Simulation summary

A surface Pd atom (bonded to H and 9 Pd; level with the adsorbate-free surface's top heavy atom; one of 2 alike) beside reacted B2H6 (split into B2H5 (on Pd) and H (on Pd)) on pristine palladium (111) substrate (coverage 0.95 × 10¹⁴ cm⁻²) was studied in RPBE ΔSCF on r2SCAN+rVV10 geometries (remark: its lab check passed, but had no case like this; other products may be lower), where its Pd 3d5/2 binding energy (referenced to the Fermi level, calibrated to one measured line) equals 335.09 eV and its palladium 3d5/2 core-electron binding energy shift (ΔCEBE) from the same level in the substrate equals 0.00 eV.